Computed values

B₂NP [P3m1, #156], (112̄0) surface, 5.8 Å film; revPBE (remark: doubtful: it includes the strain energy of another functional's geometry); surface energy: -0.50 J/m²
CuAu₂ [P3̄m1, #164], (0001) surface, 19.8 Å film; LDA (VWN) (remark: doubtful: it includes the strain energy of another functional's geometry); surface energy: 1.00 J/m²
hafnium mononitride (HfN) [P6₃/mmc, #194], (101̄0) surface, 10.8 Å film; LDA (remark: doubtful: it includes the strain energy of another functional's geometry); surface energy: 2.80 J/m²
Ni₂GeSi [P2₁, #4], (001) surface, 13.7 Å film; LDA; surface energy: 1.02 J/m²
In₄NP₂As [R3m, #160], (112̄0) surface, 4.1 Å film; PET-OMat-S+D3(BJ) (machine-learned potential); surface energy: 0.56 J/m²
AlNO₄ [I4̄, #82], (100) surface, 4.6 Å film; SevenNet-l3i5 (machine-learned potential); surface energy: -0.73 J/m²
rock-salt manganese monoxide, (110) surface, 4.7 Å film; PBE (remark: not the ground state); surface energy: 1.10 J/m²
TaHfC₂ [R3̄m, #166], (112̄0) surface, 8.0 Å film; PBE; surface energy: 3.38 J/m²
α-diplatinum silicide, (100) surface, 9.8 Å film; PBEsol; surface energy: 1.83 J/m²
PtPdNa₄As₄ [C2/m, #12], (100) surface, 13.6 Å film; PBE; surface energy: 0.25 J/m²
VTiC₂ [P4/mmm, #123], (110) surface, 6.3 Å film; PBEsol; surface energy: 1.56 J/m²
palladium ditelluride (PdTe₂) [Pa3̄, #205], (001) surface, 16.7 Å film; r2SCAN; surface energy: 0.25 J/m²
hafnium diselenide (HfSe₂) [P2₁/c, #14], (001) surface, 16.2 Å film; PBEsol; surface energy: 0.72 J/m²
SnGeO₄ [P4̄2₁m, #113], (001) surface, 18.3 Å film; rigid-ion Morse (force field); surface energy: 2.83 J/m²
cubic argentous oxide, (111) surface, 5.4 Å film; PET-OMAD-S (machine-learned potential); surface energy: 0.58 J/m²
In2CS [R3m], (11-20) surface, 3.8 Å film; PBE; surface energy: 0.61 J/m²